* a-SiO2 slab with 4.1 surface OH per nm², reaction O-H* + Ru(chd)(CO)3 → O-Ru(CO)3(chd·H)* (Ru(chd)(CO)3 = tricarbonyl(1,3-cyclohexadiene)ruthenium) at a full inhibitor layer of (dimethylamino)trimethylsilane (bound by SiMe3(NMe2) + H* → SiC3H9* + C2H7N; 2.8 per nm²), less one molecule per cell,, cell footprint 1.45 nm², gas pressure set to 10 Pa: transition-state theory on ωB97M-V//r2SCAN+rVV10 (remark: not checked against measurements; one patch of a glass that a learned potential made; the slab has a lower form; with estimated vibrations) decadic logarithm of the rate coefficient in s⁻¹ for reaction out of the adsorbed state at 250 °C -5.1
* low-density a-InGaZnO4 (ρ = 5.24 g/cm³), O atom (neighbours Ga at 1.82 Å (which has 3 O), Zn at 1.86 Å (3 O), In at 2.24 Å (5 O); 2.65 Å from the defect) at an O vacancy holding one H (charge +1; as H on metal; the missing O was bonded to 2 Ga and 2 Zn; nearest metals Ga at 1.8 Å, Ga at 1.9 Å, Zn at 2.6 Å, Zn at 3.3 Å and Zn at 3.6 Å): r2SCAN ΔSCF (remark: not checked against measurements; a learned potential made the glass; without the cell's charged background, about 0.2 eV higher per unit of positive charge) XPS chemical shift ΔE_b of the O 1s level relative to its mean in the defect-free film 0.41 eV